{"formula": "iridium (Ir)", "sg": "Fm-3m", "case": "cleavage through a sheet of Pd on Ir sites in the (111) plane, 1 Pd per 4 primitive in-plane unit cells (planar density 3.91 × 10¹⁴ cm⁻²), electrically neutral cell, fracture plane between layers initially 2.22 Å apart", "xc": "PBEsol on rescaled r2SCAN geometries", "remark": "not checked against measurements", "relaxed cleavage energy (sum over both faces) [J/m²]": 5.00}